DFT results

Task: estimate the HSE06-D3(BJ)//r2SCAN+rVV10 result for the reaction SiH2(g) + H* → SiH3* (insertion in a surface bond) at a surface Ge atom on H-terminated Ge(001)-(2×1) (2.56 nm² cell) (remark: not checked against measurements; a structure isn't fully relaxed).
Answer: reaction energy relative to the separated reactants -3.16 eV

Q: What does DFT-r2SCAN give for an In atom (bonded to 6 O at 2.10 to 2.25 Å) in amorphous In2O3 (defect-free, quenched sample 4) (remark: such values missed their lab check, which had only other elements; a learned potential made the glass)?
A: The C_Q(¹¹⁵In) is 120 MHz and the electric field gradient asymmetry parameter is 0.41.

Q: What does DFT-r2SCAN give for a vacancy of Si in HfSiO4 (I41/amd) (net spin 1 μB at charge -3 and 0 μB at charge -4, in a metastable form at charge -3) (remark: one charge is never the lowest (negative U); an unsure charge correction; such barriers missed their lab check, and real ones can be far lower)?
A: The Eb (Marcus), hole capture, q = -4 is 0.47 eV.

Task: estimate the ωB97M-V/SMD//B3LYP-D4 result for TS3 for H3PO4-assisted Si–N hydrolysis of Si(NH2)3-NHSi(NH2)3 (Si3N4 cluster model) in water (3 further explicit waters, etchant at 1 mol/L, associative path; at this point: H transfer).
Answer: Wiberg index of the scissile Si–N bond to the leaving group 0.57, intrinsic atomic orbital (IAO) charge on the Si center 1.73 e and IAO-derived partial atomic charge on the N being displaced -1.06 e

Q: What does HISS give for nitrogen incorporated in place of oxygen in an amorphous In-Ga-O network (In-to-Ga ratio of 1 to 1) (at an O site originally bonded to Ga at 1.88 Å, Ga at 1.90 Å, In at 2.18 Å) (remark: a learned potential made the glass; not checked against measurements, and a related check on crystals missed; a single hole may be bound too weakly; one site in one model; may include the glass's own relaxation)?
A: The defect correlation energy U_eff is -0.89 eV.

Q: What does ωB97M-V//ωB97X-D3(BJ) give for the gas-phase dissociation n-C3F7OCH3⁻ (in loosely held pieces) → CH3OCFCF2CF3⁻ + F (parent molecule: heptafluoropropyl methyl ether) (remark: not checked against measurements)?
A: The dissociation energy (T = 0 K) is 4.28 eV.

Task: estimate the B2GP-PLYP-D3(BJ)//ωB97X-D3(BJ) result for the removal of one bromine atom from an isolated SiOBr molecule to leave SiO (remark: not checked against measurements).
Answer: bond dissociation energy (BDE) at 0 K 1.21 eV

Q: What does r2SCAN+rVV10 with HSE06 band edges give for Co in an interstitial position in zinc-blende indium(III) phosphide (with the pure elements as reservoirs) (remark: a lower state may be missing; not checked against measurements)?
A: The E_form (EF at midgap) is 1.61 eV and the favored charge state for the Fermi level at the gap center is 1 e.

Q: What does rev-vdW-DF2 give for solid Ni(C8H17N4)2 (C8H17N4 has SMILES CN(C)N=CC=N[N-]C(C)(C)C) (molecular crystal, space group P-1, 2 formula units per primitive cell)?
A: The average Ni–N bond length is 1.943 Å, the minimum intermolecular H–H distance is 2.13 Å, the minimum intermolecular C–C distance is 3.30 Å and the smallest intermolecular C–H separation is 2.76 Å.

Q: What does PBE0-D3(BJ)//ωB97X-D3(BJ) give for vapor-phase GaCl2(OCH2CF3) splitting into neutral GaCl2 and OCH2CF3 fragments (remark: not checked against measurements)?
A: The bond dissociation energy (BDE) at 0 K is 3.54 eV.

Q: What does optB88-vdW//r2SCAN+rVV10 give for the reaction O-H* + Ru(EtCp)2 → O-Ru(EtCp)* + EtCpH (Ru(EtCp)2 = bis(ethylcyclopentadienyl)ruthenium) at a full inhibitor layer of butanethiol (bound by BuSH + OH* → C4H9S* + H2O; 3.3 per nm²), less one molecule per cell, on amorphous HfO2 film surface with an areal OH density of 6.7/nm² (1.19 nm² cell) (remark: not checked against measurements; a lower path may exist; one patch of a glass that a learned potential made)?
A: The TS energy relative to separated reactants is 0.83 eV, the energy barrier with respect to the adsorbed state is 2.16 eV and the ΔE‡ shift of the TS level by the inhibitor (inhibited − uninhibited, best site on each) is 0.42 eV.

Q: What does DFT-r2SCAN give for Pbcn-phase HfO2 with Sc and Ta substituting 6.25% and 6.25% of the cations, respectively (stress-free, one quasi-random Hf28Sc2Ta2O64 cell) (remark: not checked against measurements)?
A: The E − E_Pca2_1 is 8.8 meV per formula unit.

Q: What does ωB97M(2)//PBE0-D3(BJ) give for the gas-phase reaction AlCl2(OtBu) → AlCl2 + OtBu (remark: not checked against measurements)?
A: The enthalpy of bond dissociation at 298 K is 481.2 kJ mol⁻¹.

Q: What does r2SCAN-D4/SMD//B3LYP-D4 give for the reaction of the SiO2 model cluster Si(OH)3-OSi(OH)3 with OH⁻ and N(CH3)4⁺ in water that breaks the Si–O bond (3 further explicit waters, etchant at 1 mol/L, its parts already together, associative path) (remark: this method missed its lab check)?
A: The relative Gibbs energy of the pre-reactive complex (25 °C, separated reactants as zero) is -42.6 kJ mol⁻¹, the ΔG_TS1 vs. isolated reactants (Si–O bond making plus 2 H transfers, T = 25 °C) is 6.9 kJ mol⁻¹, the ΔGIM relative to the sum of the isolated reactants (adduct intermediate, T = 25 °C) is -13.0 kJ mol⁻¹, the Gibbs free energy of TS2 (Si–O bond cleavage) relative to the separated reactants at 25 °C is 10.9 kJ mol⁻¹ and the ΔG(separated reactants → product complex) at 25 °C is -30.2 kJ mol⁻¹.

Task: estimate the DFT-r2SCAN result for an In atom (bonded to 5 O; 2.47 Å from the defect) at an O vacancy (charge +2; the missing O was bonded to 3 In; nearest metals In at 2.3 Å, In at 2.4 Å, In at 2.5 Å, In at 2.8 Å and Ga at 3.7 Å) in amorphous In-Ga oxide (In:Ga = 3:1) (remark: not checked against measurements; a learned potential made the glass; without the cell's charged background, about 0.2 eV higher per unit of positive charge; with the core hole its sign may differ).
Answer: initial-state In 1s core-level binding energy shift relative to the In average in the defect-free film 0.18 eV and initial-state contribution to the In 1s binding energy shift, referenced to the same atom with no defect present 0.20 eV

Task: estimate the B2GP-PLYP-D3(BJ)//ωB97X-D3(BJ) result for gaseous Co(OH)⁻ (quartet, anion of: hydroxocobalt) (remark: the doublet is spin-contaminated, so the true gap may differ much).
Answer: electronic energy difference E(doublet) − E(quartet) 0.91 eV